Computed values

Q: What does PBEsol on HSE06 geometries give for the B-Te pair (B_Si–Te_Si) in Si (charge 0, spin 1/2, about Cs symmetry, nucleus: Si with 3 Si at 2.34 Å and 1 Te at 2.64 Å, 4.21 Å from the atom with the most spin) (remark: the cell is far too small for this state; sensitive to the k-mesh)?
A: The N↑ − N↓ in the atom's Voronoi cell is 0.058 electrons.

Q: What does rev-vdW-DF2 give for the splitting of CHCN* into CH* and CN* on the (010) face of NiSi terminated by nickel and silicon (b the shortest axis, c the longest) (remark: not checked against measurements)?
A: The reaction energy for separately adsorbed reactants and products is -0.18 eV.

Task: estimate the binary-encounter-Bethe (BEB) theory on G0W0 levels//ωB97X-D3(BJ) result for gaseous RuH(CO) (name: carbonylhydridoruthenium) (remark: not checked against measurements).
Answer: maximum of the total ionization cross section σ_ion(E) for electron collisions 11.0 Å² and incident electron energy at maximum ionization cross section 74 eV

Q: What does optB88-vdW//rev-vdW-DF2 give for the reaction chd* → cyclo[CH2CHCHCHCHCH]* + H* on Rh(111) precovered with 1.9 acac per nm² (1.57 nm² cell, acac: acetylacetonate, chd: 1,3-cyclohexadiene) (remark: the same calculation in rev-vdW-DF2 missed its lab check on clean surfaces' barriers; the clean surface's cell may differ in width; the clean surface's value is doubtful)?
A: The ΔE_TS relative to the clean surface (gas-phase reference for both) is 0.30 eV.

Task: estimate the r2SCAN result for a W atom (bonded to 1 N at 1.93 Å, 1 O at 2.03 Å and 6 W at 2.57 to 3.47 Å; bonded to the added N; in the electrode's outer plane that the polarization points towards) at N on O's site (in the electrode's outer plane that the polarization points towards) in a stack of W(001)/orthorhombic Hf₀.₅Zr₀.₅O₂/W(001) stack with 6.0 extra O atoms per nm² (remark: one small model of the interface; the stack has a lower, rebuilt form; includes a wider rearrangement of the stack; atoms move off their sites).
Answer: net atomic charge of W from Bader analysis of the ground state 0.83 e

Task: estimate the HISS result for a regular Si-N bond near the nitrided SiO₂/4H-SiC interface on the polar faces (1.2 Å into the 4H-SiC from interface 2, the C face, (000-1), of 4H-SiC against nitrided SiO2, total charge 0, reaction: Si-N + H2 → Si-H + H-N) (remark: one path at one site in one model; not checked against measurements).
Answer: energy change from the isolated neutral site and gaseous H₂ to the initial state 0.32 eV, ΔE_TS vs. neutral site + H₂(g) 2.19 eV and final-state energy on the reaction path, measured from the unreacted neutral site and isolated H₂ 1.24 eV

Task: estimate the DD-PBE0 result for interstitial H in amorphous In-Zn oxide (In:Zn = 2:1) (168-atom sample no. 8, Fermi level at the conduction band minimum, against ½H2) (remark: a learned potential made the glass; the activation energy is too high, to judge by measurements; corrected for the glass's own relaxation).
Answer: formation plus migration energy for long-range diffusion, from the lowest-energy site, charge state +1 0.07 eV

Task: estimate the transition-state theory on r²SCAN+rVV10 result for the reaction N-GaMe2* + NH2 → N-GaMe(NH2)* + Me (ligand's substitution by a radical; following N-H* + GaMe3 → N-GaMe2* + CH4; the grafted Ga is bonded to one N and one NH2 of the surface) on GaN(10-10), with one NH2 on each top Ga and one H on each top N (0.99 nm² cell) (remark: not checked against measurements).
Answer: base-10 logarithm of the rate constant (s⁻¹) at 300 °C, with the adsorbed state as the initial state 3.3

Task: estimate the ωB97M-V on a saddle from the learned potential OrbMol-v2 result for the bimolecular gas-phase exchange MoH₂Cl₃ + SiH₄ → MoH₃Cl₂ + SiH₃Cl (remark: not checked against measurements; DFT didn't confirm this saddle).
Answer: electronic energy of the doublet transition state relative to the separated reactants 54.9 kJ/mol

Task: estimate the r²SCAN+rVV10 result for the reaction Zn-O + HCl → Zn-Cl + H-O of one molecule with one Zn-O bond in amorphous InGaZnO₄ network (local environment of one typical 1.98 Å bond: 4 O around the attacked Zn, 3 Zn and 1 In around the departing O, with angles of 86°, 109° and 114° to the bond at the latter) (remark: a learned potential made the glass; other bonds change too; the molecule falls apart with no barrier; the attacked bond doesn't fully break; includes a lasting rearrangement of the glass).
Answer: ZPE correction to the reaction energy (from the gas-phase molecule and pristine glass) 0.17 eV

Task: estimate the optB88-vdW//rev-vdW-DF2 result for the loss of one F atom from adsorbed MoF₆ to the Mo(321) surface, leaving MoF₅* and F*, at a boron precoverage of 16.2 atoms per nm² (surface cell area 1.11 nm²) (remark: the same calculation in rev-vdW-DF2 missed its lab check on clean surfaces' barriers; the surface itself rearranges; the search may have missed a lower arrangement of the layer; DFT didn't follow the whole path).
Answer: activation barrier relative to the adsorbed reactant 0.99 eV and transition-state level on the energy profile, with the gas-phase reactant as zero -1.25 eV

Q: What does PBE0-D3(BJ) on r²SCAN+rVV10 geometries give for one CO2 molecule in amorphous GeSe₂ network (at the bottleneck in one periodic cell, closest contact 2.99 Å between C of the gas and Se of the glass, opening centred 1.75 Å from the nearest atom of the undisturbed structure) (remark: not checked against measurements; a learned potential made the glass; counted from a lower form of the glass)?
A: The activation energy of permeability (peak of the lowest-barrier path across the glass, gas-phase reference) is 0.86 eV and the bottleneck energy of the easiest diffusion path through the glass, relative to the most stable site is 1.28 eV.

Task: estimate the TASK result for H_i near the interface of Al₀.₂₅Ga₀.₇₅As grown pseudomorphically on GaAs(001) (5.6 Å into the Al0.25Ga0.75As from interface 1, bonded to 1 As + 1 Ga at charge +1, bonded to 1 Al at charge -1) (remark: one site in one model; its depth differs with its charge; the same calculation in HSE06 missed its lab check).
Answer: +1/-1 CTL relative to the GaAs VBM 0.61 eV

Q: What does HISS give for the vacancy-vacancy pair (V_Hf–V_O) in monoclinic HfO₂ (space group P2₁/c) (O site with 3 Hf ligands, mean bond length 2.08 Å, net spin moment 0 μB when the charge is -2 and 1 μB when it is -3, metastable geometry at charge -3) (remark: the host also self-traps holes; such values missed their lab check)?
A: The E_em^vert (h⁺ capture, initial q = -3) is 4.34 eV.

Q: What does r²SCAN with a full core hole give for an O atom (neighbours Ga at 1.90 Å (which has 4 O), Zn at 2.03 Å (4 O), In at 2.08 Å (4 O), In at 2.41 Å (5 O); 2.58 Å from the defect) at an O vacancy (charge +2; the missing O was bonded to 4 In; nearest metals In at 2.0 Å, In at 2.3 Å, In at 2.3 Å, In at 2.4 Å and Ga at 3.8 Å) in amorphous phase of In-Ga-Zn-O with 2:3:1 cation stoichiometry (1 eV line broadening, absolute energy scale set by the measured peak of ZnO) (remark: not checked against measurements; a learned potential made the glass; includes a lasting rearrangement of the glass)?
A: The cross section at the 1st of 2 maxima in the O K-edge NEXAFS spectrum is 1.03 Mb and the σ_peak (O K-edge, 2nd of 2 peaks) is 1.05 Mb.

Q: What does HSE06 give for S on O's site in alpha-Al2O3 (space group R-3c) (remark: an unsure finite-size correction; the host's gap may be too narrow)?
A: The (5+/4+) thermodynamic transition level above the valence band edge is 1.09 eV and the (5+/4+) thermodynamic transition level below the conduction band edge is 7.03 eV.

Task: estimate the RPBE on r²SCAN geometries result for Cr dissolved in Mo₂C (space group Pbcn) (chemical-potential range limited by precipitation of the pure elements or by vacancies forming spontaneously, without other compounds as competing phases) (remark: not checked against measurements).
Answer: Mo-rich equilibrium activation enthalpy of interstitial diffusion, with its most stable site as the zero of energy 4.72 eV and C-rich equilibrium activation enthalpy of interstitial diffusion, with its most stable site as the zero of energy 4.99 eV

Task: estimate the r2SCAN result for the O-H pair (O_As–Hᵢ) in AlAs (charge +2, Cs symmetry, local vibrational mode: the 6th highest of 7, in a phonon gap) (remark: its lab check passed, but had no case like this).
Answer: ν_harm 245 cm^-1 and harmonic LVM frequency with the defect's ¹⁶O replaced by ¹⁸O 239 cm^-1

Q: What does transition-state theory on HSE06-D3(BJ)//r²SCAN+rVV10 give for the etch step *ZrBr + HBr(g) → *ZrBr-Br + H (on 1 O), where Br is shared with Zr (HBr splitting its H-Br bond; once the site has reacted with 1 HBr) on bare m-ZrO₂(001) (1.07 nm² surface cell) (remark: not checked against measurements; a lower path may exist; the saddle may be that of another motion; the surface is metastable, as it has a lower form)?
A: The log10 of the forward rate constant (s⁻¹) at 25 °C, starting from the adsorbed reactant is 9.4, the log10 of the forward rate constant (s⁻¹) at 250 °C, starting from the adsorbed reactant is 10.9 and the log10 of the forward rate constant (s⁻¹) at 600 °C, starting from the adsorbed reactant is 11.7.

Q: What does ωB97X-D3(BJ) give for the reactant complex of the gas-phase oxidative addition Pt(acac)2 + CH3OH → PtH(CH3O)(acac)2 (singlet; acac: acetylacetonate)?
A: The entropy change from the isolated reactants at 298 K and 1 bar is -133.6 J/(mol K) and the net charge of the first reactant fragment from Hirshfeld population analysis is 0.07 e.

Q: What does rev-vdW-DF2//r²SCAN+rVV10 give for the reaction O-H* + Co(acac)2 → O-Co(acac)* + Hacac (first ligand exchange) on low-cristobalite SiO₂(101) with 4.9 single silanol groups per square nanometre (1.63 nm² surface cell) (remark: r2SCAN+rVV10 missed its lab check on barriers; a structure isn't fully relaxed)?
A: The saddle-point energy relative to the separated reactants is -0.60 eV.

Task: estimate the RPBE//rev-vdW-DF2 result for conversion of surface-bound cyclo[C(CH₂CH)CHCHCHCH] to cyclo[C(CH₂C)CHCHCHCH] by O adatoms, with OH* as co-product, on Ir(100) (remark: not checked against measurements).
Answer: reaction energy for separately adsorbed reactants and products -0.17 eV

Q: What does B3LYP-D4/C-PCM with no outer waters give for [Ir(CH₃N₅)(OH)(H₂O)₄]²⁺ in aqueous solution (octahedral, singlet, ligand bound by 1 ring N, protonated at ring N; ligand, in any protonation state: 5-aminotetrazolate)?
A: The largest harmonic wavenumber is 3768 cm^-1.

Q: What does r²SCAN ΔSCF on r²SCAN+rVV10 geometries give for a Si atom (in a molecule with no bond to the surface; bonded to 2 H and 2 N) of intact adsorbed SiH2(NEt2)2 on Si₃N₄(0001) (β phase, NH₂: 6.0 nm⁻², NH: 6.0 nm⁻²) (adsorbed at an areal density of 0.67/nm²) (remark: not checked against measurements)?
A: The Si 2p3/2 core-level binding-energy shift relative to Si bonded to 2 H and 2 N in gaseous SiH2(NEt2)2 is -0.69 eV, the initial-state part of the Si 2p3/2 shift (relative to Si bonded to 2 H and 2 N in gaseous SiH2(NEt2)2) is 0.07 eV and the final-state (screening) part of the Si 2p3/2 shift (relative to Si bonded to 2 H and 2 N in gaseous SiH2(NEt2)2) is -0.76 eV.